DFT results

ScNbSi4(1 1 0) slab (F222), 4.2 Å thick; DFT (PBE) (remark: doubtful: it includes the strain energy of another functional's geometry); surface energy per unit area 1.51 J/m²
Bi2Ru2O7 (bismuth ruthenate) (I41/amd), H_i^{0}, vs. pure elements, 44 atoms/cell; MACE-MPA-0+D3(BJ) (machine-learned potential); formation energy -0.13 eV
CrSn2, slab cut parallel to the (0001) plane, around 10 angstroms thick, outermost chromium swapped out for molybdenum; DFT (PBEsol); total magnetic moment per atom 0.48 μB per atom
Ti2VN3 (I4/mmm); r2SCAN meta-GGA; a-axis lattice constant 2.965 Å; c 12.64 Å; calculated density 5.642 g cm⁻³; mean nearest-neighbour distance 2.061 Å; minimum interatomic distance 2.025 Å
CuFeOSe (P3m1), Cl substituting for Se, 25% Cl; HSE06 hybrid DFT (remark: not the ground state); total magnetization of the cell 17.21 Bohr magnetons; largest atomic spin magnetic moment 3.789 Bohr magnetons
Y2ScInN4 (R-3m), Hf_Sc, 1 of 4 replaced; DFT (PBEsol) (remark: doubtful); ΔE_sub -0.48 eV
BaSrTi2O6 (BST50) (I4mm); DFT (PBE); a-axis lattice constant 5.607 Å; c 8.155 Å; calculated density 5.397 g cm⁻³; mean nearest-neighbour distance 2.082 Å; avg. distance from Ti to its 5 NNs 1.960 Å
Ti3MoSi2C6 (C2), V_C^{0} (site 1 of 3), 36-atom supercell; DFT-LDA; density of electronic states g(E) within roughly 0.4 eV on either side of the Fermi level 0.482 states/eV per atom